Task: estimate the HSE06 result for Cs2CdTiO4 (I-4).
Answer: lattice constant a 6.190 Å, c 8.617 Å, D<sub>calc</sub> 4.929 g cm⁻³, average distance from each atom to its closest neighbor 2.180 Å and average distance between Cs and its 4 nearest neighbours 3.085 Å